Within r2SCAN+rVV10, PtGeF6 in C2/m, monoclinic (remark: without LO-TO splitting) is found to have a highest Γ-point phonon frequency of 755 1/cm.

Holes in ZrHfSrBaO6 in P2_1, monoclinic was studied in r2SCAN+SOC, where its S (900 K, doping 1e+18 cm⁻³) equals 874 uV/K, its S (900 K, doping 1e+19 cm⁻³) equals 676 uV/K, its S (900 K, doping 1e+20 cm⁻³) equals 478 uV/K and its S (900 K, doping 1e+21 cm⁻³) equals 279 uV/K.

Within r2SCAN+U and HSE06, V2O3F in Imma, orthorhombic is found to have a highest LO frequency of the IR-active modes of 866 1/cm.

Holes in In3AsTeSe2 in Cm, monoclinic was studied in HSE06+SOC, where its S (600 K, doping 1e+18 cm⁻³) equals 608 uV/K, its S (600 K, doping 1e+19 cm⁻³) equals 411 uV/K, its S (600 K, doping 1e+20 cm⁻³) equals 221 uV/K and its S (600 K, doping 1e+21 cm⁻³) equals 56 uV/K.

Within r2SCAN+SOC, Zr2Pd2InSb in I-42d (remark: The undoped crystal's own electrons and holes change the coefficient by 10 μV/K or more up to 10¹⁹ per cm³ at 600 K and up to 10²⁰ at 900 K, and the second set's often at heavier doping and lower temperature too. Those values, of which some even have their sign reversed, hang on the gap, and on giving electrons and holes the same relaxation time. HSE06 gives these bands a gap of 0.63 eV) is found to have an undoped thermopower at 300 K with ∇T along a of -252 uV/K, an undoped thermopower at 600 K with ∇T along a of -137 uV/K, an undoped thermopower at 900 K with ∇T along a of -116 uV/K, a Seebeck coefficient S_c of the undoped material at 300 K of -430 uV/K, a Seebeck coefficient S_c of the undoped material at 600 K of -304 uV/K and a Seebeck coefficient S_c of the undoped material at 900 K of -251 uV/K.

Sn2MgLa in I-42m, tetragonal was studied in DFT (r2SCAN), where its pressure shift rate of the highest-frequency vibrational mode equals 6.9 cm-1/GPa, its −∂ln ν/∂ln V for the topmost phonon mode equals 1.91, its lowest mode Grüneisen parameter γ_i, excluding modes below 50 cm-1 equals 0.4 and its K equals 57 GPa.

Rb6I5 in C2/m was studied in r2SCAN+rVV10, where its mean Rb on-site force constant equals 22 N/m and its mean I on-site force constant equals 24 N/m.

Within PBEsol+SOC, Sn4Ni3 in C2/m, monoclinic is found to have an unscreened plasma frequency of 4.9 eV, a Fermi-surface rms of the electron group velocity of 0.64 ×10⁶ m/s, a logarithmic average phonon frequency ω_log of 14 meV, a ħω̄_2 of 16 meV, an EPC constant λ × second moment of the phonon energy ⟨ω²⟩ of 67 meV² and a phonon energy at 50% of the integrated e-ph coupling strength λ of 15 meV.